DFT results

Calculations on CGe8Si3 (space group P3m1) with PET-OMAD-S (machine-learned potential) (remark: without LO-TO splitting) yield a highest zone-center phonon frequency of 610 cm⁻¹.
Calculations on Mo$_{2}$Ru$_{3}$Ag$_{2}$Rh (space group Amm2) with r2SCAN+SOC yield a density of states within about 0.2 eV of the Fermi level of 0.694 states/eV per atom.